Computed values

Calculations on the surface reaction Si3H8* → SiH3SiHSiH3* + H* over PtSi(011), Si-terminated, axes b < a < c, with a preadsorbed F density of 5.1 per nm² (surface cell area 1.58 nm²) with rev-vdW-DF2 (remark: this method missed its lab check on clean surfaces' barriers; it may split as it lands) yield an activation barrier from the adsorbed reactant of 0.36 eV. With optB88-vdW//rev-vdW-DF2, we obtain for the decomposition of surface-bound HCHO to surface-bound CH2 and O on Mo(110) already carrying 10.7 O adatoms per nm² (surface cell area 1.12 nm²) (remark: the same calculation in rev-vdW-DF2 missed its lab check on clean surfaces' barriers; the layer has a lower arrangement that the search missed) an activation barrier from the adsorbed reactant of 0.85 eV and an energy of the transition state less that on the clean surface, both relative to the gas of 0.86 eV. Calculations on the reaction Rh(cod)(Cp)* → Rh(cyclo[CCHCHCHCH])(cod)* + H* on Rh(211) precovered with 7.3 CO per nm² (1.78 nm² cell, cod: 1,5-cyclooctadiene) with RPBE//rev-vdW-DF2 (remark: an adsorbate's ring lies on the surface, and has nearly left its metal; the reactant is unbound in this method, so this means little) yield an activation barrier from the adsorbed reactant of 1.88 eV. Calculations on the reaction cyclo[C(CCH2)CHCHCHCH]* → cyclo[C(CCH2)CCHCHCH]* + H* on Co/Si-terminated CoSi2(110) with r²SCAN+rVV10//rev-vdW-DF2 (remark: the same calculation in rev-vdW-DF2 missed its lab check) yield an activation barrier from the adsorbed reactant of 0.68 eV and an energy of the transition state relative to the gas-phase reactant of -2.72 eV. With rev-vdW-DF2, we obtain for the reaction Cu(dmap)* → Cu(CH3N(CH3)CH2C(CH3)O)* + H* on Al/Cu-terminated η2-CuAl(001) (axes b < c < a) (dmap: 1-dimethylamino-2-propoxide) (remark: this method missed its lab check; the barrier may be too low, as DFT didn't follow the whole path) an activation barrier from the adsorbed reactant of 1.41 eV. With optB88-vdW//rev-vdW-DF2, we obtain for the reaction dmap* → CH3N(CH3)CH2C(CH3)O* + H* on Al/Cu-terminated θ-CuAl2(101) (dmap: 1-dimethylamino-2-propoxide) (remark: the same calculation in rev-vdW-DF2 missed its lab check; the barrier may be too low, as DFT didn't follow the whole path) an activation barrier from the adsorbed reactant of 1.72 eV. With r²SCAN+rVV10//rev-vdW-DF2, we obtain for N2H4* → NH2NH* + H* on Ir(100) (remark: the same calculation in rev-vdW-DF2 missed its lab check) an activation barrier from the adsorbed reactant of 0.71 eV and an energy of the transition state relative to the gas-phase reactant of -1.51 eV. Calculations on the reaction Hf(NH2)(Cp)* → Hf(Cp)* + NH2* on Hf/N-terminated HfN(100) with r²SCAN+rVV10//rev-vdW-DF2 (remark: the same calculation in rev-vdW-DF2 missed its lab check) yield an activation barrier from the adsorbed reactant of 1.53 eV. Calculations on the reaction TiCpCl3* → Ti(cyclo[CCHCHCHCH])Cl3* + H* on Al-terminated γ-TiAl(110) precovered with 3.7 CH3CH(CH2)CH3 per nm² (surface cell area 1.37 nm²) with rev-vdW-DF2 (remark: this method missed its lab check on clean surfaces' barriers; the surface itself rearranges; the layer rearranges into a higher form than its reference, and a lower one may exist; may include a further rebuilding of the surface) yield an activation barrier from the adsorbed reactant of 1.82 eV and an energy of the transition state relative to the gas-phase reactant of 1.31 eV. With RPBE//rev-vdW-DF2, we obtain for the reaction Al(CH3CH(CH2)CH3)3* → Al(CH3CH(CH2)CH3)2* + CH3CH(CH2)CH3* on Al/Ni-terminated NiAl(110) precovered with 1.8 CH3CH(CH2)CH3 per nm² (1.64 nm² cell) (remark: an adsorbed state may be short-lived; the reactant is unbound in this method, so this means little) an activation barrier from the adsorbed reactant of 0.19 eV. With r²SCAN+rVV10//rev-vdW-DF2, we obtain for NO* + * → N* + O* on Pt(111), with * a surface site (remark: the same calculation in rev-vdW-DF2 missed its lab check) an activation barrier from the adsorbed reactant of 2.09 eV. Calculations on the reaction Al(CH3)2Cl* → Al(CH3)Cl* + CH3* on Al/Sc-terminated Al3Sc(111) precovered with 7.7 Br per nm² (1.16 nm² cell) with r²SCAN+rVV10//rev-vdW-DF2 (remark: the same calculation in rev-vdW-DF2 missed its lab check on clean surfaces' barriers) yield an activation barrier from the adsorbed reactant of 1.72 eV and an energy of the transition state relative to the gas-phase reactant of 1.18 eV. Calculations on the reaction CH2OH* → HCHO* + H* on Al-terminated D023-ZrAl3(110) with r²SCAN+rVV10//rev-vdW-DF2 (remark: the same calculation in rev-vdW-DF2 missed its lab check) yield an activation barrier from the adsorbed reactant of 0.92 eV. Calculations on SiI3OH* → SiI3* + OH* on hex. MoSi2(10-11) (Si-term.) with r²SCAN+rVV10//rev-vdW-DF2 (remark: the same calculation in rev-vdW-DF2 missed its lab check; the surface itself rearranges) yield an activation barrier from the adsorbed reactant of 0.78 eV and an energy of the transition state relative to the gas-phase reactant of -0.06 eV. With r²SCAN+rVV10//rev-vdW-DF2, we obtain for CH3O* + SiI2* formation from SiI2OCH3* on the (210) plane of HfSi with a terminating Si layer (unit cell edges b < c < a) (remark: the same calculation in rev-vdW-DF2 missed its lab check) an activation barrier from the adsorbed reactant of 0.78 eV. Calculations on bond scission in CHC* yielding C2* + H* on Si-terminated NbSi2(10-12) after adsorption of an additional 11.7 Si atoms nm⁻² (surface cell area 1.53 nm²) with optB88-vdW//rev-vdW-DF2 (remark: the same calculation in rev-vdW-DF2 missed its lab check on clean surfaces' barriers; the surface itself rearranges; the layer has a lower arrangement that the search missed; the barrier may be too high, as the path starts above the reactants' lowest state; a lower path, on which other bonds change too, may exist) yield an activation barrier from the adsorbed reactant of 2.06 eV. With optB88-vdW//rev-vdW-DF2, we obtain for SiHCl3* dissociation to SiCl3* and H* on the Ni/Si-terminated NiSi(111) surface at a preadsorbed PF3 coverage of 2.6 nm⁻² (surface cell area 1.16 nm²) (remark: the same calculation in rev-vdW-DF2 missed its lab check on clean surfaces' barriers) an activation barrier from the adsorbed reactant of 0.85 eV, an energy of the transition state relative to the gas-phase reactant of 0.35 eV and an energy of the transition state less that on the clean surface, both relative to the gas of 0.48 eV. Calculations on Al–Me-amd bond scission in Al(Me-amd)Cl2* to AlCl2* + Me-amd* on the Al/Ru-terminated RuAl(110) slab (Me-amd: N,N'-dimethylacetamidinate) with rev-vdW-DF2 (remark: this method missed its lab check; the top lies below the separated reactants or products) yield an activation barrier from the adsorbed reactant of 0.05 eV and an energy of the transition state relative to the gas-phase reactant of -2.13 eV. Calculations on the reaction TiCl4* → TiCl3* + Cl* on Si-terminated C54-TiSi2(111) precovered with 17.6 H per nm² (1.36 nm² cell) with rev-vdW-DF2 (remark: this method missed its lab check on clean surfaces' barriers; the surface itself rearranges; the layer has a lower arrangement that the search missed; the barrier may be too high, as the path starts above the reactants' lowest state; the search may have missed a lower arrangement of the layer; may include a further rebuilding of the surface) yield an activation barrier from the adsorbed reactant of 0.79 eV. With r²SCAN+rVV10//rev-vdW-DF2, we obtain for CoCl2* dissociation to CoCl* and Cl* on the Al/Co-terminated CoAl(110) surface at a preadsorbed CH3 coverage of 6.6 nm⁻² (surface cell area 0.91 nm²) (remark: the same calculation in rev-vdW-DF2 missed its lab check on clean surfaces' barriers; the energy of spin polarization is rev-vdW-DF2's; the layer rearranges into a higher form than its reference, and a lower one may exist; the slab's lower magnetic state isn't used; may be off by tenths of an eV, from the treatment of spin) an activation barrier from the adsorbed reactant of 0.69 eV. With RPBE//rev-vdW-DF2, we obtain for the reaction Ru(cyclo[CH2CHCHCHCHCH])(PhEt)* → Ru(PhEt)* + cyclo[CH2CHCHCHCHCH]* on Ru(10-15) (PhEt: ethylbenzene) (remark: an adsorbate's ring lies on the surface, and has nearly left its metal) an activation barrier from the adsorbed reactant of 0.13 eV. Calculations on the reaction Al(CH3CH(CH2)CH3)(Me-amd)* → Al(Me-amd)* + CH3CH(CH2)CH3* on Al-terminated Ni2Al3(10-11) (Me-amd: N,N'-dimethylacetamidinate) with rev-vdW-DF2 (remark: this method missed its lab check) yield an activation barrier from the adsorbed reactant of 1.64 eV. With r²SCAN+rVV10//rev-vdW-DF2, we obtain for the reaction Zr(cyclo[C(CH2)CHCHCHCH])(MeCp)* → Zr(MeCp)* + cyclo[C(CH2)CHCHCHCH]* on Si-terminated ZrSi2(021) (axes c < a < b) (remark: the same calculation in rev-vdW-DF2 missed its lab check; a lower path, on which other bonds change too, may exist; only an estimate, as no saddle converged) an activation barrier from the adsorbed reactant of 1.78 eV.